First-principles data

HSE06 run on Cu₂CaGeTe₄ in I4̄2m, No. 121 (remark: doubtful) finished: hole mass (harmonic mean over directions) = 0.464 m_e
PBEsol run on RbKAg₂Te₂ in P3̄m1, No. 164 finished: hole mass (harmonic mean over directions) = 0.112 m_e, shear modulus (Hill average) = 15.81 GPa, Young's modulus (Hill average) = 39.72 GPa, elastic constant C11 = 76.89 GPa, elastic constant C12 = 34.67 GPa
r2SCAN run on SrSn₄Se₃S₂ in Immm, No. 71 (remark: doubtful) finished: hole mass (harmonic mean over directions) = 0.141 m_e
r2SCAN run on Li₂MgZnAs₂ in P4̄m2, No. 115 finished: hole mass (harmonic mean over directions) = 0.243 m_e
LDA (VWN) run on KBeSb in P6̄m2, No. 187 finished: hole mass (harmonic mean over directions) = 0.309 m_e
PBEsol run on Ag₂ZnHfTe₄ in I4̄2m, No. 121 finished: hole mass (harmonic mean over directions) = 0.938 m_e, shear modulus (Hill average) = 8.89 GPa, Young's modulus (Hill average) = 25.14 GPa, elastic constant C11 = 58.87 GPa, elastic constant C12 = 48.28 GPa
HSE06+D3(BJ) run on Hf2TeSeS8 in P-1 finished: hole mass (harmonic mean over directions) = 0.305 m_e, shear modulus (Hill average) = 30.16 GPa, Young's modulus (Hill average) = 73.42 GPa, highest zone-centre vibration of the computed cell = 346.0 cm⁻¹, Poisson's ratio (Hill average) = 0.217
LDA run on Al₇As₄Sb₃ in R3m, No. 160 finished: hole mass (harmonic mean over directions) = 0.246 m_e